OH-covered amorphous SiO2 (4.1 nm⁻²), etch step (*O)3Si(OH) + HF(g) + NH3(g) → (*O)3SiF + H2O(g) + NH3(g) (HF replacing OH, with NH3 as the proton's relay), starting geometry around one Si atom: Si-O bonds of 1.60, 1.63, 1.64 and 1.64 Å, in a cell of 1.45 nm²
functional: RPBE//r2SCAN+rVV10
remark: r2SCAN+rVV10 missed its lab check on barriers; a higher saddle may lie on the way; one patch of a glass that a learned potential made; one site of one small amorphous model; the surface is metastable, as it has a lower form
Ea from the adsorbed state: 0.97 eV
energy of the TS referenced to the separated reactants: -0.23 eV
barrier for the reverse step, starting from an intermediate: 0.04 eV
overall activation energy with desorption included, taken as the largest climb from any state to a later one: 1.23 eV

H-terminated Si(111) with one H per top-layer Si atom, etch step (*Si)2SiF2 → the surface without it + SiF2(g) (SiF2 leaving; once the site has reacted with 1 HF), surface area of 1.15 nm² per cell
functional: RPBE//r2SCAN+rVV10
remark: r2SCAN+rVV10 missed its lab check on barriers; no saddle was found
activation energy: 2.04 eV

otherwise clean Si(001)-2×1 with one Ge atom replacing the atom at the nearest equivalent top site not bonded to the site, reaction SiH2* → SiH* + H* (decomposition of an adsorbed fragment; the group's H moves to a surface Si atom that is bonded to its site) bridging neighbouring atoms of two dimers in one row (Si and Si), A = 2.36 nm² per surface cell
functional: r2SCAN+rVV10
remark: this method missed its lab check on barriers; the reference surface relaxed to a lower form
activation energy: 1.01 eV
barrier for the reverse reaction: 0.88 eV

six-coordinate site of α-AlF3(01-12), ligand transfer F* + Al(CH3)3 → CH3* + AlF(CH3)2, which hands CH3 to a top Al atom (originally bonded to 6 F), surface area of 1.92 nm² per cell
functional: r2SCAN+rVV10
remark: this method missed its lab check on barriers; a higher saddle may lie on the way; a lower path may exist; much of the barrier may be the way back from a partly reacted state; the saddle may be that of another motion
Ea from the adsorbed state: 1.71 eV
energy of the TS referenced to the separated reactants: -0.23 eV
barrier for the reverse step, starting from the adsorbed products: 1.82 eV
overall activation energy with desorption included, taken as the largest climb from any state to a later one: 2.04 eV

β-phase Si3N4(0001) with surface group densities of 6.0 nm⁻² (NH2) and 6.0 nm⁻² (NH), reaction N-H* + SiMe2(NMe2)2 → N-SiMe(NMe2)2* + CH4 (first ligand exchange), A = 1.50 nm² per surface cell
functional: rev-vdW-DF2//r2SCAN+rVV10
remark: r2SCAN+rVV10 missed its lab check on barriers
Ea from the adsorbed state: 2.70 eV
apparent barrier referenced to separated reactants: 2.16 eV
ΔE‡_rev (adsorbed products): 3.32 eV
overall reaction barrier, maximum energy rise from any state to a subsequent state, including product desorption: 2.70 eV

2×1-reconstructed Ge(100) with each dimer atom terminated by one H, reaction Ge-H* + SiMe3(NMe2) → Ge-NMe2* + SiHMe3 (ligand's swap with surface hydrogen), A = 1.28 nm² per surface cell
functional: HSE06-D3(BJ)//r2SCAN+rVV10
remark: not checked against measurements
Ea from the adsorbed state: 1.56 eV
apparent barrier referenced to separated reactants: 1.00 eV
ΔE‡_rev (adsorbed products): 1.08 eV
overall reaction barrier, maximum energy rise from any state to a subsequent state, including product desorption: 1.56 eV

bare W(110), reaction SiMe3(OMe) → C4H11OSi* + H* (by C-H scission; SiMe3(OMe) = methoxytrimethylsilane), 1.13 nm² cell
functional: r2SCAN+rVV10
remark: this method missed its lab check on barriers
activation barrier relative to the adsorbed state: 0.33 eV
transition-state energy referenced to the reactants at infinite separation: -0.73 eV